Task: estimate the DFT-r2SCAN result for hexagonal CaPdP in P63/mmc (wavelength: 620, thickness: 10).
Answer: CIELAB yellow-blue coordinate b* 9, chroma √(a*² + b*²) 10, total solar absorptance of a smooth, flat surface 46 %, luminous transmittance in daylight (10 nm film) 42 %, spectral width of the hyperbolic region 0.66 eV and 620 nm reflectivity contrast between light polarizations 16 points

Q: What does PBE+D3 give for trigonal ZrICl in P3m1 (wavelength: 633, thickness: 10)?
A: The CIELAB yellow-blue coordinate b* is 10, the chroma √(a*² + b*²) is 12, the total solar absorptance of a smooth, flat surface is 54 %, the luminous transmittance in daylight (10 nm film) is 66 %, the spectral width of the hyperbolic region is 1.05 eV and the 633 nm reflectivity contrast between light polarizations is 25 points.